Computed values

1. ZnAl2Se4 (I-4, tetragonal), neutral Al-site vacancy (site 1 of 2), 35 atoms per supercell: DFT-PBE average outward relaxation of the first-neighbor shell around the defect -0.437 Å, largest host-atom relaxation distance 0.854 Å
2. TaWN2 (Imm2), neutral W vacancy, 32-atom cell: DFT-PBEsol average outward relaxation of the first-neighbor shell around the defect 0.077 Å, largest host-atom relaxation distance 0.112 Å
3. LiNbO2 (P63/mmc), neutral Nb vacancy, 32-atom cell: DFT-r2SCAN average outward relaxation of the first-neighbor shell around the defect 0.052 Å, largest host-atom relaxation distance 0.111 Å
4. CuZnS2 (P3m1), neutral Zn-on-Cu antisite, under +2% of biaxial strain in the (0001) plane, 36-atom cell: DFT-PBEsol average outward relaxation of the first-neighbor shell around the defect 0.067 Å, largest host-atom relaxation distance 0.075 Å
5. LaAlO3 (Imma, orthorhombic), neutral Al-site vacancy, 40 atoms per supercell: DFT-PBEsol average outward relaxation of the first-neighbor shell around the defect 0.105 Å, largest host-atom relaxation distance 0.154 Å
6. CuPt-ordered In0.5Ga0.5Sb (R3m, rhombohedral), neutral Ga-on-Sb antisite defect (next to 1 Ga and 3 In), 28 atoms per supercell: DFT-PBE average outward relaxation of the first-neighbor shell around the defect -0.159 Å, largest host-atom relaxation distance 0.203 Å
7. InGaO3 (R3c, rhombohedral), neutral Ga-on-In antisite defect, 40 atoms per supercell: DFT-r2SCAN average outward relaxation of the first-neighbor shell around the defect -0.117 Å, largest host-atom relaxation distance 0.163 Å
8. In2GaAlO6 (P-6m2, hexagonal), neutral In-site vacancy, 30 atoms per supercell: DFT-r2SCAN average outward relaxation of the first-neighbor shell around the defect 0.236 Å, largest host-atom relaxation distance 0.249 Å
9. InAlN2 (P3m1), neutral N vacancy (next to 4 In), 32-atom cell: DFT-PBEsol average outward relaxation of the first-neighbor shell around the defect -0.082 Å, largest host-atom relaxation distance 0.142 Å
10. HfZr3S2Se6 (Pm, monoclinic), neutral Se-site vacancy (site 2 of 6), 24 atoms per supercell: PBE+D3(BJ) average outward relaxation of the first-neighbor shell around the defect 0.041 Å, largest host-atom relaxation distance 0.077 Å
11. KLi2PS4 (I-42m, tetragonal), neutral Li-on-P antisite defect, 32 atoms per supercell: DFT-r2SCAN average outward relaxation of the first-neighbor shell around the defect -0.084 Å, largest host-atom relaxation distance 0.917 Å
12. HfTiN2 (P1), neutral Hf vacancy (site 3 of 3), 24-atom cell: DFT-PBE average outward relaxation of the first-neighbor shell around the defect 0.076 Å, largest host-atom relaxation distance 0.111 Å
13. InN (F-43m), neutral N vacancy, 32-atom cell: DFT-PBE average outward relaxation of the first-neighbor shell around the defect -0.030 Å, largest host-atom relaxation distance 0.030 Å
14. CdZn2Te3 (P3m1), neutral Cd vacancy, 24-atom cell: DFT-r2SCAN average outward relaxation of the first-neighbor shell around the defect -0.242 Å, largest host-atom relaxation distance 0.274 Å
15. Sc2Ge2Te5 (P-3m1, trigonal), neutral Te-on-Sc antisite defect, 36 atoms per supercell: rev-vdW-DF2 average outward relaxation of the first-neighbor shell around the defect 0.189 Å, largest host-atom relaxation distance 0.387 Å
16. Ti8Mn4Be3Os (Pm-3m, cubic), neutral Ti-on-Mn antisite defect (site 2 of 2), 32 atoms per supercell: DFT-PBE average outward relaxation of the first-neighbor shell around the defect 0.079 Å, largest host-atom relaxation distance 0.079 Å
17. CaPd2P2 (I4/mmm), neutral Pd vacancy, 25-atom cell: DFT-r2SCAN average outward relaxation of the first-neighbor shell around the defect -0.019 Å, largest host-atom relaxation distance 0.073 Å
18. CdHgSSe (R3m, rhombohedral), neutral Hg-on-Cd antisite defect, 28 atoms per supercell: DFT-PBEsol average outward relaxation of the first-neighbor shell around the defect 0.018 Å, largest host-atom relaxation distance 0.019 Å
19. Hf2Zr2TiN5 (R3m, rhombohedral), neutral Hf-on-Ti antisite defect, 40 atoms per supercell: DFT-r2SCAN average outward relaxation of the first-neighbor shell around the defect 0.026 Å, largest host-atom relaxation distance 0.045 Å
20. MoOSe (P213), neutral Se vacancy, 24-atom cell: DFT-PBEsol average outward relaxation of the first-neighbor shell around the defect 0.153 Å, largest host-atom relaxation distance 0.629 Å
21. Ti4InAlN2 (P-6m2, hexagonal), neutral In-on-Ti antisite defect (site 1 of 2), 32 atoms per supercell: DFT-PBE average outward relaxation of the first-neighbor shell around the defect 0.103 Å, largest host-atom relaxation distance 0.185 Å
22. BNbO4 (I41/amd, tetragonal), neutral B-site vacancy, 36 atoms per supercell: DFT-PBEsol average outward relaxation of the first-neighbor shell around the defect 0.071 Å, largest host-atom relaxation distance 0.072 Å
23. Cd4SSe2Te (Pm, monoclinic), neutral Cd-site vacancy (site 3 of 4), 32 atoms per supercell: DFT-PBE average outward relaxation of the first-neighbor shell around the defect -0.146 Å, largest host-atom relaxation distance 0.412 Å
24. MoGe2 (Pnma, orthorhombic), neutral Ge-site vacancy (10-fold site), 24 atoms per supercell: DFT-PBE average outward relaxation of the first-neighbor shell around the defect -0.001 Å, largest host-atom relaxation distance 0.095 Å
25. Ge9Sn (R3m), neutral Ge vacancy (site 6 of 9), 30-atom cell: DFT-PBEsol average outward relaxation of the first-neighbor shell around the defect -0.368 Å, largest host-atom relaxation distance 0.520 Å
26. Cs2AgAlCl6 (Fm-3m, cubic), neutral Ag-on-Al antisite defect, 40 atoms per supercell: DFT-PBEsol average outward relaxation of the first-neighbor shell around the defect 0.226 Å, largest host-atom relaxation distance 0.226 Å
27. WN (P63mc), neutral W vacancy, 36-atom cell: DFT-PBE average outward relaxation of the first-neighbor shell around the defect 0.068 Å, largest host-atom relaxation distance 0.271 Å
28. Li2IrReO6 (R-3, rhombohedral), neutral Li-site vacancy, 40 atoms per supercell: DFT-PBE average outward relaxation of the first-neighbor shell around the defect 0.111 Å, largest host-atom relaxation distance 0.128 Å
29. monoclinic HfO2 (P21/c, monoclinic), neutral Hf-site vacancy, 24 atoms per supercell: DFT-PBEsol average outward relaxation of the first-neighbor shell around the defect 0.210 Å, largest host-atom relaxation distance 0.672 Å
30. Zr2Ga (I4/mcm, tetragonal), neutral Zr-on-Ga antisite defect, 24 atoms per supercell: DFT-r2SCAN average outward relaxation of the first-neighbor shell around the defect 0.058 Å, largest host-atom relaxation distance 0.065 Å
31. ZnIn6GeN8 (P3m1, trigonal), neutral N-site vacancy (site 3 of 4), 32 atoms per supercell: DFT-PBE average outward relaxation of the first-neighbor shell around the defect -0.017 Å, largest host-atom relaxation distance 0.247 Å
32. ordered Hf0.8Ti0.2N (I4/mmm, tetragonal), neutral N-site vacancy (next to 6 Hf), 50 atoms per supercell: DFT-PBEsol average outward relaxation of the first-neighbor shell around the defect 0.031 Å, largest host-atom relaxation distance 0.050 Å